Computed values

When a slab model of the monoclinic HfO2 (-111) surface (P21/c, free-standing, 6 cation layers) (with 2 H2O taken up on each face, doped with 1 Si for Hf per 44 Å² cell, dopants in the outermost cation layer) is calculated with r2SCAN+rVV10 (remark: not checked against measurements; includes a lasting rearrangement of the host), the mean effective co-ordination number of silicon is 4.0, the mean Si–ligand bond length is 1.626 angstrom, the average net Bader charge per Si atom is 3.21 e and the mean Δ(bond vector) far from dopants is 0.01 angstrom.